DFT results

| formula | symmetry | case | theory | calculated VBM–CBM gap [eV] | experimental value |
|---|---|---|---|---|---|
| GaPbIO6 | P312, no. 149 | - | DFT-LDA | 1.5 | - |
| Mg3Au2Cu | Cmmm, no. 65 | on the lattice of Mg3Ir2Cu | r2SCAN+rVV10 | 0.0 | - |
| Ag2Na3H5 | C2/m, no. 12 | on the lattice of K2Na3H5 | HSE06 hybrid DFT | 2.2 | - |
| Cs2SrCd2S4 | C2/m, no. 12 | - | HLE17 | 2.8 | - |
| D019 Fe3Sn | P63/mmc, no. 194 | - | HSE12s | 0.0 | - |
| Sr2Zn3Al | P-6m2, no. 187 | - | HISS | 0.0 | - |
| TiRu2Ge | Fm-3m, no. 225 | +3.6% shear strain between [110] and [001] | optB88-vdW | 0.0 | - |
| KRbZnSnTe4 | I222, no. 23 | - | DD-PBE0 | 1.6 | - |
| Ni3SnN | Pm-3m | -1.5% biaxial strain in the (111) plane | HISS | 0.0 | - |
| RbIF | I4/mmm, no. 139 | on the lattice of CsIF | r2SCAN meta-GGA | 1.8 | - |
| Sn2S2SeTe | P3m1, no. 156 | -0.5% uniaxial strain along [1-100] | HSE06+D3(BJ) | 0.0 | - |
| Zn2CdHgS3Se | Pm, no. 6 | -1.2% biaxial strain in the (001) plane | HSE06 hybrid DFT | 1.5 | - |
| Ga3AlSb4 | Amm2, no. 38 | - | mBJ | 0.9 | - |
| In2Al2AsP3 | P3m1, no. 156 | - | rSCAN | 1.4 | - |
| Ge2BiSbSe5 | Cm | -1% uniaxial strain along [100] | LAK | 0.2 | - |
| Al6PAs3Sb2 | P3m1, no. 156 | on the lattice of Ga6PAs3Sb2 | DFT (PBEsol) | 0.5 | - |
| SrCaAl2Si2O8F2 | C2, no. 5 | -2.25% biaxial strain in the (010) plane, other dimensions held | PBE0 | 8.2 | - |
| CdZr2Au3 | P4/mmm, no. 123 | - | HSE06 hybrid DFT | 0.0 | - |
| AuS (gold monosulfide) | C2/m, no. 12 | - | B3PW91 | 1.8 | - |
| Sc2NiAs | Amm2, no. 38 | - | HSE06 hybrid DFT | 0.0 | - |
| Zr4AsN2S | P-6m2, no. 187 | - | HSEsol | 0.0 | - |
| Li4SrAs2 | R-3m, no. 166 | on the lattice of Li4SrP2 | HSE06 hybrid DFT | 1.4 | - |
| Mg4Te7O | R3, no. 146 | - | SCAN | 0.7 | - |
| NbVC | Cmmm, no. 65 | - | HSE06 hybrid DFT | 0.0 | - |
| WRh2 | Immm, no. 71 | - | HISS | 0.0 | - |
| TaNbCN | R3m, no. 160 | - | PBEsol+SOC | 0.0 | - |
| Ir3Au | R-3m, no. 166 | +1% biaxial strain in the (0001) plane | r2SCAN meta-GGA | 0.0 | - |
| MoPt2-type VNi2 | - | +3% uniaxial strain along [001], other dimensions held | HSE06 hybrid DFT | 0.0 | - |
| h-zirconium ruthenium phosphide | - | - | HSE06 hybrid DFT | 0.0 | band gap = 0 eV (hexagonal ZrRuSi type (ordered Fe2P), a metal, no gap) |
| GaAl2B2As5 | R3m | - | sX-LDA | 0.7 | - |
| HgZn3STe3 | R3m, no. 160 | - | HISS | 0.9 | - |
| Ti2TaGe6 | C222 | - | HSE06 hybrid DFT | 0.0 | - |